wurtzite-phase CdS (P6_3mc) with an In concentration of 2.8×10²⁰ cm⁻³ (1.39% of the Cd sites), non-SOC calculation, ordered array of charge-neutral dopants, undoped r2SCAN+rVV10 cell parameters; LAK on r2SCAN geometries (remark: not checked against measurements); doping shift ΔEv of the lowest-energy component of the split VB edge: -0.246 eV; spectral weight in the lowest-energy level arising from valence band edge splitting: 8 %; ΔE on doping of the 2nd-lowest split VBM level: -0.001 eV; share of the valence-band-edge spectral weight in the second-lowest split level: 90 %
F-43m CdTe host with antimony incorporated at 6.25% of the tellurium lattice positions (9.0×10²⁰ cm⁻³), non-SOC calculation, ordered array of charge-neutral dopants, undoped r2SCAN+rVV10 cell parameters; DFT (r2SCAN) (remark: not checked against measurements); doping shift ΔEv of the lowest-energy component of the split VB edge: -0.430 eV; spectral weight in the lowest-energy level arising from valence band edge splitting: 15 %; ΔE on doping of the 2nd-lowest split VBM level: 0.220 eV; share of the valence-band-edge spectral weight in the second-lowest split level: 84 %
2H-MoS2 (P63/mmc) with a substitutional Ti_Mo density of 3.7×10²⁰ cm⁻³ (2% of the Mo sublattice), ordered uncharged dopants in a bulk layered crystal, r2SCAN+rVV10-optimized lattice of the undoped material, spin-orbit effects ignored; r2SCAN on r2SCAN+rVV10 geometries (remark: not checked against measurements; its carriers just fill a band of the ordered array, and might be free in a random alloy); doping shift ΔEv of the lowest-energy component of the split VB edge: -0.434 eV; spectral weight in the lowest-energy level arising from valence band edge splitting: 12 %; ΔE on doping of the 2nd-lowest split VBM level: 0.098 eV; share of the valence-band-edge spectral weight in the second-lowest split level: 87 %
Zn2SnO4 (P4122) with Ga on 12.5% of the Zn sites (3.1×10²¹ cm⁻³), periodic array of neutral dopants, site beside 6 O, at the undoped r2SCAN lattice, site symmetry 2, no spin-orbit coupling; HSE06 on r2SCAN geometries (remark: not checked against measurements; another form is close in energy, and other methods may prefer it; the valence band edge is ill-defined); doping shift ΔEv of the lowest-energy component of the split VB edge: -1.001 eV; spectral weight in the lowest-energy level arising from valence band edge splitting: 15 %; ΔE on doping of the 2nd-lowest split VBM level: -0.095 eV; share of the valence-band-edge spectral weight in the second-lowest split level: 51 %; energy shift with doping of the third-lowest level split from the valence band edge: 0.052 eV; third-lowest split VB-edge level spectral weight: 24 %